Computed values

compound & space group & method & photon energy for an interband contribution of 1 to the imaginary permittivity (light polarized along the best-conducting direction or polarization-averaged) [eV] & E$_{pl}$ of the lowest plasmon mode (best-conducting or average polarization) [eV] \\
\hline
YZr$_{4}$N$_{6}$ & Cmcm, orthorhombic & r²SCAN, for the best-conducting or the mean polarisation & 0.50 & 1.42 \\